Co adatom at a close-packed Pd(100) step by GGA-PBEsol (remark: the same calculation in r2SCAN+rVV10 missed its lab check on metal adatoms) -> E_ads(step foot) relative to the gas-phase atom (negative = exothermic) -5.116 eV
Ru(acac)2(CO)2* ⟶ Ru(CH3C(O)CHC(CH2)O)(acac)(CO)2* + H* over Ru(10-15) at a precoverage of 5.9 Si nm⁻², 1.69 nm² cell, acac: acetylacetonate by rev-vdW-DF2 (remark: this method missed its lab check on clean surfaces' barriers) -> transition-state energy relative to the adsorbed reactant 0.40 eV, ETS − E(gas-phase reactant) -1.47 eV
GeCl4 + HBr → GeBrCl3 + HCl protolysis transition state in the gas phase, reaction path with 2S+1 = 1 by ωB97X-D3(BJ) -> breaking Ge–Cl bond length 2.40 Å, MBO of the breaking Ge–Cl bond 0.59, breaking H–Br bond length 1.79 Å, MBO of the breaking H–Br bond 0.36, incipient Ge–Br bond distance 2.58 Å, Mayer bond order (MBO) of the Ge–Br bond being formed 0.64
SiIN(C(CH3)(NCH(CH3)2))(CH(CH3)2) adsorbed on Ni/Si-terminated NiSi(010) (axes b < a < c) by rev-vdW-DF2 -> q_Bader(ads) -0.59 e, ΔΦ (after minus before adsorption) at one adsorbate per 1.73 nm² -1.19 eV, maximum harmonic vibrational wavenumber of the adsorbate 3030 cm^-1
MoN(PF3)2_ads → MoN(PF3)_ads + PF3_ads on Mo2N(001) (β phase, Mo/N surface termination) by harmonic transition-state theory on r²SCAN+rVV10//rev-vdW-DF2 (remark: the same calculation in rev-vdW-DF2 missed its lab check on barriers; the barrier may be too low, as DFT didn't follow the whole path; an earlier saddle may be higher) -> log10 of the forward rate coefficient in s⁻¹ at 200 °C 2.0, log10 of the forward rate coefficient in s⁻¹ at 300 °C 3.9, log10 of the forward rate coefficient in s⁻¹ at 400 °C 5.2
CH3 adsorbed on Si-terminated IrSi(011) (axes b < a < c) precovered with 2.5 CH2CHCH2 per nm², 1.57 nm² cell by optB88-vdW//rev-vdW-DF2 (remark: the same calculation in rev-vdW-DF2 missed its lab check on clean surfaces; the layer rearranges into a higher form than its reference, and a lower one may exist) -> E_ads (negative if bound) -2.36 eV, change in adsorption energy relative to the clean surface (positive = weaker binding) 0.29 eV
diamond(111), with one H on each top C atom, after replacing 1.1 H per nm² by Cl, reaction H(surface) + HCl(g) → Cl(surface) + H2(g), 0.88 nm^2 surface supercell by rev-vdW-DF2//r²SCAN+rVV10 (remark: r2SCAN+rVV10 missed its lab check on metals) -> ΔEr averaged over coverage from 0 to this value 0.54 eV
a-As2Se3, reaction As-As + HF → As-F + H-As of one molecule with one As-As bond, typical single bond, r = 2.51 Å, attacked As (2 Se, 1 As), leaving As (2 Se, 1 As, at 94° and 101° to the bond) by r²SCAN+rVV10 (remark: barely checked against measurements; a learned potential made the glass; probably about 0.2 eV too low, to judge by coupled cluster on molecules; the highest of 3 saddles; a higher saddle may lie on the way) -> relative TS energy ΔETS (w.r.t. the gas-phase reactant and guest-free glass) 1.48 eV, activation energy relative to the molecule's lowest-energy state next to the bond 1.78 eV
reaction H2O + [Si(OH)3(SiH2BH3)]⁻ → Si(OH)4 + [SiH3(BH3)]⁻ in aqueous solution, undissociated species, c = 1 mol/L, pure H2O as implicit solvent only by PBE0-D3(BJ)/SMD//B3LYP-D4 (remark: checked against only a few measurements) -> free energy of reaction ΔGr (T = 25 °C) -107.0 kJ/mol
amorphous In-Ga-Zn oxide (In:Ga:Zn = 4:2:3), O atom (neighbours In at 2.05 Å (which has 5 O), In at 2.06 Å (5 O), In at 2.14 Å (5 O); 2.54 Å from the defect) at an O vacancy with one H 3.5 Å away (charge -1; as H on metal; the missing O was bonded to 3 In and 1 Zn; the metals nearest to the vacant site are In at 1.9 Å, In at 2.2 Å, In at 2.2 Å, In at 2.4 Å and Zn at 2.9 Å) by HSE06 ΔSCF on r²SCAN geometries (remark: not checked against measurements; a learned potential made the glass; it may ionize in a larger cell; metals trap two of the electrons, and in HSE06 such forms are almost never as stable as charge +1; without the cell's charged background, about 0.2 eV higher per unit of positive charge) -> ΔBE(O 1s) relative to the O mean in the defect-free film -1.75 eV
pristine Si(100) in the p(2×2) buckled-dimer reconstruction after an uptake of 13.5 Br atoms nm⁻², recoil ejection of Br from the surface, Br knocked outward at 0° to the surface normal, no atom higher, 1 Br-Si bond to the substrate, 1.18 nm² supercell at 0 K by r²SCAN molecular dynamics (remark: this method missed its lab check on differences between elements' cohesive energies) -> recoil ejection threshold 5.34 eV, ratio of the recoil energy threshold to the removal energy with atoms held fixed 1.47
hydroxylated α-cristobalite SiO2(101) (single silanols, 4.9 OH/nm²), band of the Si-O stretch of OH bonded to Si (mixed with the motion of the slab's own bonds; the higher in wavenumber of 2 such; one mode per cell) at the reacting site after the step O-H* + SiH3(NiPr2) → O-SiH3* + HNiPr2, supercell cross-section 1.6 nm² by r²SCAN+rVV10 (remark: such values missed their lab check in r2SCAN+rVV10; the product may have lower forms) -> harmonic vibrational frequency 981 cm^-1, vibrational wavenumber in the harmonic approximation with hydrogen exchanged for deuterium 953 cm^-1
elementary step HCOOH* → COOH* + H* on CO-covered Ir(211) with 9.1 preadsorbed CO per nm², cell cross-section 1.09 nm^2 by r²SCAN+rVV10//rev-vdW-DF2 (remark: not checked against measurements) -> energy change of the surface reaction, each species adsorbed on its own -0.55 eV
Al2MgO4 spinel, hafnium-on-magnesium substitution by r²SCAN -> Bader charge on Hf for defect charge state q = -1 1.50 e
adsorbate-free Ti (0001) facet, O atom (bonded to 3 Ti of the surface) of reacted acetylacetone (enol) (split into C5H7O (on Ti), O (on Ti) and H (on Ti)), 0.84 nm⁻² coverage by RPBE ΔSCF on r²SCAN+rVV10 geometries (remark: its lab check passed, but had no case like this; other products may be lower) -> BE(O 1s) relative to the Fermi edge with single-line experimental calibration 530.21 eV
gaseous MoOBr, name: bromooxomolybdenum by binary-encounter-Bethe (BEB) theory on G0W0 levels//ωB97X-D3(BJ) (remark: not checked against measurements) -> σ_ion (total, electron impact, 70 eV) 10.9 Å², σ_ion (total, electron impact, 100 eV) 10.5 Å², σ_ion (total, electron impact, 200 eV) 8.32 Å², σ_ion (total, electron impact, 500 eV) 4.90 Å², σ_ion (total, electron impact, 1000 eV) 2.97 Å²
amorphous 2:1:3 indium-gallium-zinc oxide, O atom (neighbours In at 2.16 Å (which has 6 O), In at 2.17 Å (6 O), In at 2.19 Å (5 O), In at 2.20 Å (5 O); 2.98 Å from the defect) at an O vacancy (charge +2; the missing O was bonded to 2 In and 2 Zn; nearest metals In at 2.3 Å, In at 2.6 Å, Zn at 2.7 Å, Zn at 3.0 Å and Zn at 3.1 Å), convolved with a 1 eV broadening function, energies calibrated on the observed peak of ZnO by r²SCAN with half a core hole (remark: not checked against measurements; a learned potential made the glass) -> O K-edge absorption cross section at the 1st of 3 peaks 1.30 Mb, O K-edge XAS peak cross-section (peak 2 of 3) 0.95 Mb, O K-edge NEXAFS cross section at the 3rd of 3 maxima 0.77 Mb
gas-phase ligand exchange Ir(Me-amd)(CO)2 + SiH2Cl2 → IrCl(CO)2 + SiH2ClN(C(CH3)(NCH3))(CH3), Me-amd: N,N'-dimethylacetamidinate by PW6B95-D3(BJ)//ωB97X-D3(BJ) (remark: not checked against measurements) -> 298 K reaction enthalpy 74.1 kJ/mol
amorphous indium gallium oxide (1:5 In:Ga) with one O replaced by Cl, on a threefold O site with Ga neighbors at 1.85, 1.90 and 1.91 Å in the pristine host, Fermi energy at the conduction band edge, with respect to ½Cl2 and ½O2 by HSE (remark: a learned potential made the glass; not checked against measurements; one site in one model; includes a lasting rearrangement of the glass) -> defect formation energy E^f[X^q] for q = +1 3.52 eV, defect formation energy E^f[X^q] for q = -1 4.56 eV
phosphosilicate glass with one P to eight Si (modelled as Si32P4O74), reaction Si-O + CH3OH → Si-OCH3 + H-O of one molecule with one Si-O bond, at one 1.61 Å bond picked as typical, with the attacked Si bonded to 4 O, and the leaving O to 2 Si at an angle of 132° to the bond by rev-vdW-DF2 on r²SCAN+rVV10 geometries (remark: the same calculation in r2SCAN+rVV10 missed its lab check on reaction energies; the glass is a bond-switching model) -> product-state energy with the free molecule plus empty glass as the zero of energy (negative = more stable) 0.78 eV
wurtzite AlN (P63mc), Hf on Al's site next to Ti on Al's site, charge 0, spin 1, about C1 symmetry by PBEsol on HSE06 geometries -> total spin population on the Al atoms 0.23 electrons, total spin population on the Hf atoms 0.29 electrons, total spin population on the N atoms 0.38 electrons, total spin population on the Ti atoms 1.10 electrons
ZnMgO2 (Pmc21, #26), gold-on-magnesium substitution, ordered compound, μi set to the pure elements by rev-vdW-DF2 with HSE06 band edges (remark: not checked against measurements) -> defect formation energy at mid-gap 7.41 eV, favored charge state for the Fermi level at the gap center 0.00 e
theta-Al2O3, oxygen vacancy neighboring a silicon-on-aluminum substitution, charge 0, spin 1/2, on the Al site with 4 O at a mean 1.77 Å and the O site with 3 Al at a mean 1.79 Å, about C1 symmetry, nucleus: O with 1 Si at 1.75 Å and 3 Al at 1.94 to 2.10 Å, 4.46 Å from the atom with the most spin by HSE -> net p-electron spin within the atom's projector augmented-wave sphere 0.021 electrons
O2/TiC(100), clean surface, 0.82 intact molecules per nm² by RPBE (remark: at best metastable, as a reacted form is lower in r2SCAN+rVV10) -> shortest bond from adsorbate O to surface Ti 1.98 Å
AlCl4 adsorbed on the Al/Ru-terminated RuAl(110) surface by rev-vdW-DF2 (remark: some starts fell apart, so it may be short-lived) -> q_Bader(ads) -0.65 e, ΔΦ (after minus before adsorption) at one adsorbate per 1.01 nm² 0.55 eV, maximum harmonic vibrational wavenumber of the adsorbate 546 cm^-1
the reaction AlCl3* → AlCl2* + Cl* on Al/Co-terminated CoAl(110) precovered with 6.6 CO per nm², 0.91 nm² cell by RPBE//rev-vdW-DF2 (remark: the layer rearranges into a higher form than its reference, and a lower one may exist; the saddle has no imaginary mode on a rigid slab; the reactant is unbound in this method, so this means little) -> transition-state energy relative to the adsorbed reactant 1.16 eV
AlP (F-43m) with C on 6.25% of the Al sites (1.5×10²¹ cm⁻³), periodic array of neutral dopants, at the undoped r2SCAN lattice, no spin-orbit coupling by HSE06 on r²SCAN geometries (remark: not checked against measurements) -> zone-folding-corrected conduction-band group velocity relative to the undoped band's, at the Fermi level that one electron per dopant would give 0.83, unfolded CB spectral weight at EF assuming 1 e⁻ per dopant 63 %, C-derived fraction of the conduction band (CB) at the nominal Fermi level for one electron per impurity 12 %, projected weight of the undoped conduction band on the atom to be replaced, at the level one electron per dopant would reach 3.6 %
Mo(110)/m-HfO2(010)/Mo(110) (+5.6 O/nm²), O atom (bonded to 1 Hf at 1.97 Å and 2 Mo at 1.98 to 2.08 Å; 3.0 Å from the defect's centre; 1.3 Å outside the electrode's outer plane) at interstitial O (3.8 Å into the monoclinic HfO2(010) from the electrode's outer plane) in a stack by r²SCAN ΔSCF (remark: atoms' shifts narrowly missed their lab check; one small model of the interface; includes a wider rearrangement of the stack; atoms move off their sites; the shift's zero is unsure by a few tenths of an eV) -> ΔEB(O 1s) with respect to the mean EB 3 to 5.5 Å from the metal in monoclinic HfO2(010) without the defect -0.64 eV
antipolar orthorhombic (Pbca) ZrO2 with La on 6.25% of the cation sites and compensating vacancies on 1.56% of the O sites, clamped to the polar phase's (001) plane at 0% biaxial strain, in its own lowest orientation, one quasi-random Zr30La2O63 cell by HSE06 on r²SCAN+rVV10 geometries (remark: not checked against measurements) -> HOMO offset relative to the polar Pca2_1 film, with levels aligned at the anions -0.06 eV, CBM position referenced to the CBM of the polar Pca21 film, using anion alignment 0.05 eV
(-111)-oriented β-ZrF4 surface, ligand transfer F* + Zn(CH3)2 → CH3* + ZnF(CH3), which hands CH3 to a top Zr atom (originally bonded to 6 F), 1.80 nm^2 surface supercell by r²SCAN+rVV10 (remark: not checked against measurements) -> adsorption energy before reaction (negative if bound) -0.54 eV, energy of reaction between the separated reactants and the separated products 1.33 eV, reaction energy from the separated reactants to the adsorbed products, before desorption 0.04 eV, energy to desorb the gaseous product 1.29 eV
gaseous AsMe2(OiPr), name: isopropoxydimethylarsine by ωB97M-V//ωB97X-D3(BJ) (remark: not checked against measurements; the ion is at best metastable) -> EA_adiab -0.64 eV, vertical photodetachment energy of the anion 0.98 eV
amorphous In-Ga-Zn oxide (In:Ga:Zn = 1:3:6), O atom (bonded to 2 In and 1 Zn; to 2 In, 1 Ga and 1 Zn without the defect; 2.80 Å from the defect) at an O vacancy (charge +2; the missing O was bonded to 3 In and 1 Zn; nearest metals Zn at 2.4 Å, In at 2.4 Å, In at 2.5 Å, In at 2.7 Å and In at 2.9 Å) by r²SCAN (remark: not checked against measurements; a learned potential made the glass; includes a lasting rearrangement of the glass; without the cell's charged background, about 0.2 eV higher per unit of positive charge; with the core hole its sign may differ) -> initial-state oxygen 1s core-electron binding energy minus its mean value in the film without defects -0.25 eV, initial-state ΔBE(O 1s) vs. the same atom without the defect -0.20 eV